Formula & Space group & Functional & Mass density [g/cm3] & Energy above the convex hull of competing phases [meV atom⁻¹] & Cohesion energy [eV per atom] & N(E$_F$) [per eV per atom] \\
\hline
CsOs2O6 & Fd-3m & r2SCAN+rVV10 & 7.81 & -44 & 5.29 & 0.25 \\